DFT results

Q: What does the Bethe-Salpeter equation (on r2SCAN's bands) give for RbLuW2O8 [#15]?
A: The BSE-calculated electron–hole binding energy of the lowest-lying spin-singlet exciton is 1.113 eV, the energy of the first bright exciton relative to the lowest singlet exciton is 352 meV, the energy of the first non-dark singlet exciton relative to the lowest singlet is 159 meV, the total oscillator strength of the lowest bright exciton is 0.32 per nm³, the polarization-maximized oscillator strength of the lowest bright excitonic transition is 1.0 per nm³ and the singlet–triplet exchange splitting of the lowest exciton is 340.7 meV.